| Formula | Case | Theory | Remark | ¹⁷O quadrupole coupling constant (C_Q) [MHz] |
|---|---|---|---|---|
| low-density amorphous InGaZnO4 (4.75 g/cm³) | O atom (bonded to 1 In, 1 Ga and 1 Zn; 2.06 Å from the defect) at an O vacancy holding two H (charge +2; as one H on metal and a hydroxyl; the missing O was bonded to 2 In and 1 Ga; nearest metals Ga at 1.7 Å, In at 2.0 Å, In at 2.3 Å, In at 3.6 Å and Zn at 4.6 Å) | HSE06 on r2SCAN geometries | such values missed their lab check; a learned potential made the glass | 4.49 |